optB88-vdW gives the neutral Hf_Zr defect in HfZrCTe in P-3m1 (32-atom cell, chemical potentials of the pure elements) (remark: doubtful: it includes the strain energy of another functional's geometry) a defect formation energy of 0.12 eV.

DFT (PBEsol) gives the neutral Ti_Nb defect in TiNbRu2 in P4/mmm (32-atom cell, chemical potentials of the pure elements) a defect formation energy of -1.14 eV.